Calculated properties

Crystal & Symmetry & Functional & Magnetization M [μB/atom] \\
\hline
Ni$_6$RhCo & P4/mmm & WC & 0.84 \\
MnFeSn & Pnma & hybrid DFT (HSE06) & 2.27 \\